Mn2VSbO6 in P21/c by r2SCAN+U → stiffness coefficient c46 -1.4 GPa
Pd3 Sc1 Y2 in P-3m1 by r2SCAN → stiffness coefficient c11 142 GPa, stiffness coefficient c12 81.2 GPa, stiffness coefficient c13 82.1 GPa, stiffness coefficient c33 134 GPa, stiffness coefficient c44 33.2 GPa, stiffness coefficient c14 -5.6 GPa